Simulation summary

crystal & symmetry & functional & θ$_{D}$ from elastic constants [K] & expt. \\
\hline
TiTaGe2 & P4/mmm & PBEsol & 318.1 & - \\
AlCuRu & I4mm & PBEsol & 407.3 & - \\
hcp Ru & - & LDA & 581.5 & Debye temperature = 600 K (hexagonal, approximate) \\
NiMoWAl & F$\bar{4}$3m & PBEsol & 348.6 & - \\